Al5Sb3Te3 (space group No. 25); DFT-PBEsol; formation enthalpy: -0.23 eV per atom
Fe4Ni3 (space group I4/mmm), -3.6% uniaxial strain along [001]; PBEsol+DMFT; theoretical band gap: 0.00 eV